First-principles data

Li+P co-substituted AlN in the zinc blende structure (cation site fractions: Li 4.17%, P 4.17%), fully relaxed Al$_{44}$Li$_2$P$_2$N$_{48}$ supercell, one special quasi-random structure
functional: r2SCAN+rVV10
mean Bader charge of Al: 2.49 e
mean Bader charge of P: 3.48 e
mean Bader charge of Li: 0.87 e
mean Bader charge of N: -2.46 e

non-polar orthorhombic (Pbcn) HfO2 with Al on 12.5% of the cation sites and compensating vacancies on 3.12% of the O sites, clamped to the polar phase's (001) plane at 0% biaxial strain, in its own lowest orientation, one quasi-random Hf28Al4O62 cell
functional: r2SCAN+rVV10
mean Bader charge of Al: 2.59 e
mean Bader charge of Hf: 2.73 e
mean Bader charge of O: -1.40 e

layered hexagonal (held flat) AlN with Hf on 6.25% of the cation sites and compensating vacancies on 2.08% of the cation sites, clamped to the wurtzite phase's (0001) plane at 0% biaxial strain, one quasi-random Al44Hf3N48 cell
functional: r2SCAN+rVV10
mean Bader charge of Al: 2.52 e
mean Bader charge of Hf: 2.33 e
mean Bader charge of N: -2.46 e

monoclinic (P21/c) HfO2 with Al on 9.38% of the cation sites and V on 9.38% of the cation sites, stress-free, one quasi-random Hf26Al3V3O64 cell
functional: r2SCAN+rVV10
mean Bader charge of Al: 2.59 e
mean Bader charge of Hf: 2.72 e
mean Bader charge of V: 2.36 e
mean Bader charge of O: -1.34 e

h-BN-like bulk AlN (layers kept flat) with 8.33 cat.% Y filling consecutive basal planes one at a time, Al$_{44}$Y$_4$N$_{48}$ supercell, cell shape and volume relaxed to zero stress
functional: r2SCAN+rVV10
mean Bader charge of Al: 2.52 e
mean Bader charge of Y: 1.94 e
mean Bader charge of N: -2.47 e

beryllium and silicon co-doped AlN, hexagonal BN-like polymorph with planarity enforced, 25% and 25% of cation sites respectively, fully relaxed Al$_{24}$Be$_{12}$Si$_{12}$N$_{48}$ supercell, one special quasi-random structure
functional: r2SCAN+rVV10
mean Bader charge of Al: 2.53 e
mean Bader charge of Be: 1.75 e
mean Bader charge of Si: 3.17 e
mean Bader charge of N: -2.49 e

Zn+Sn co-substituted AlN in the zinc blende structure (cation site fractions: Zn 4.17%, Sn 4.17%), fully relaxed Al$_{44}$Zn$_2$Sn$_2$N$_{48}$ supercell, one special quasi-random structure
functional: r2SCAN+rVV10
mean Bader charge of Al: 2.49 e
mean Bader charge of Sn: 2.00 e
mean Bader charge of Zn: 1.07 e
mean Bader charge of N: -2.41 e

gallium and lutetium co-doped AlN, hexagonal BN-like polymorph with planarity enforced, 4.17% and 4.17% of cation sites respectively, fully relaxed Al$_{44}$Ga$_2$Lu$_2$N$_{48}$ supercell, one special quasi-random structure
functional: r2SCAN+rVV10
mean Bader charge of Al: 2.52 e
mean Bader charge of Ga: 1.72 e
mean Bader charge of Lu: 1.92 e
mean Bader charge of N: -2.47 e

beryllium and tin co-doped AlN, hexagonal BN-like polymorph with planarity enforced, 12.5% and 12.5% of cation sites respectively, fully relaxed Al$_{36}$Be$_6$Sn$_6$N$_{48}$ supercell, one special quasi-random structure
functional: r2SCAN+rVV10
mean Bader charge of Al: 2.52 e
mean Bader charge of Sn: 2.17 e
mean Bader charge of Be: 1.74 e
mean Bader charge of N: -2.38 e

zinc blende AlN with Mg on 6.25% of the cation sites and W on 2.08% of the cation sites, stress-free, one quasi-random Al44Mg3WN48 cell
functional: r2SCAN+rVV10
mean Bader charge of Al: 2.49 e
mean Bader charge of Mg: 1.69 e
mean Bader charge of W: 2.48 e
mean Bader charge of N: -2.44 e

Sr+Si co-substituted AlN in the zinc blende structure (cation site fractions: Sr 16.7%, Si 16.7%), fully relaxed Al$_{32}$Sr$_8$Si$_8$N$_{48}$ supercell, one special quasi-random structure
functional: r2SCAN+rVV10
mean Bader charge of Al: 2.48 e
mean Bader charge of Si: 3.10 e
mean Bader charge of Sr: 1.41 e
mean Bader charge of N: -2.40 e

monoclinic (P21/c) Hf0.5Zr0.5O2 with Al on 6.25% of the cation sites and H on 3.12% of the anion sites, stress-free, one quasi-random Hf15Zr15Al2O62H2 cell
functional: r2SCAN+rVV10
mean Bader charge of Al: 2.59 e
mean Bader charge of Hf: 2.71 e
mean Bader charge of Zr: 2.67 e
mean Bader charge of O: -1.37 e
mean Bader charge of H: -0.60 e

(Mg, Zr)-codoped Al$_{0.75}$Sc$_{0.25}$N in the rocksalt structure (4.17% and 4.17% of cation sites, respectively), fully relaxed Al$_{32}$Sc$_{12}$Zr$_2$Mg$_2$N$_{48}$ supercell, one special quasi-random structure
functional: r2SCAN+rVV10
mean Bader charge of Al: 2.52 e
mean Bader charge of Sc: 1.89 e
mean Bader charge of Mg: 1.71 e
mean Bader charge of Zr: 2.39 e
mean Bader charge of N: -2.33 e

tetragonal P42/nmc Hf$_{0.5}$Zr$_{0.5}$O$_2$ with Al and P substituting 3.12% and 3.12% of the cations, respectively, fully relaxed Hf$_{15}$Zr$_{15}$AlPO$_{64}$ supercell, one special quasi-random structure
functional: r2SCAN+rVV10
remark: the tetragonal cell is distorted, and is tetragonal only on average
mean Bader charge of Al: 2.59 e
mean Bader charge of Hf: 2.73 e
mean Bader charge of Zr: 2.70 e
mean Bader charge of P: 3.87 e
mean Bader charge of O: -1.38 e